First-principles data

HSE06@PBE gives 6H-silicon carbide (P63mc) (-0.5% strain applied along the [11-20] axis) a calculated band gap of 2.88 eV. When unstrained SiC (6H, P63mc) is measured, the band gap is 3.0 eV (indirect).